{"formula": "Mo1 Si4 Ta1 Ti2", "sg": "Pmm2", "xc": "PBE", "density [g/cm³]": 6.648, "average nearest-neighbor distance ⟨d_NN⟩ [angstrom]": 2.622, "⟨d⟩ from the Ta site to its 10 NNs [angstrom]": 2.772}
{"formula": "S1 Se1 Sn1", "case": "freestanding sheet", "xc": "r²SCAN+rVV10", "remark": "doubtful", "conduction band minimum below the vacuum level [eV]": 5.3}